Simulation summary

revPBE run on PbSe, sheet, -0.5% uniaxial strain in its plane, at right angles to a shortest lattice vector (remark: doubtful) finished: harmonic mean of the directional hole effective masses = 0.122 m_0
RPBE run on orthorhombic magnesium silicon nitride, biaxially strained by +2% in the (010) plane finished: harmonic mean of the directional hole effective masses = 1.496 m_0
DFT-PBEsol run on trigonal F6InSc (P-3m1, No. 164), at the lattice parameters of YScF6 (remark: doubtful) finished: harmonic mean of the directional hole effective masses = 5.568 m_0
DFT (LDA) run on cubic I6LiSbTl2 (Fm-3m, No. 225), at the lattice parameters of Cs2LiSbI6 (remark: doubtful) finished: harmonic mean of the directional hole effective masses = 0.711 m_0
DFT-PBE run on ZnHgS2 (P-4m2), on the lattice of CdHgS2 finished: harmonic mean of the directional hole effective masses = 0.122 m_0
rev-vdW-DF2 run on HfTiO4 (C2/m), +1.6% biaxial strain in the (001) plane (remark: doubtful) finished: harmonic mean of the directional hole effective masses = 2.005 m_0
optB86b-vdW run on baddeleyite-type hafnium oxide, biaxially strained by -1% in the (100) plane (remark: doubtful) finished: harmonic mean of the directional hole effective masses = 2.323 m_0
DFT-PBEsol run on ScInN2 (P4/mmm) (remark: doubtful) finished: harmonic mean of the directional hole effective masses = 0.532 m_0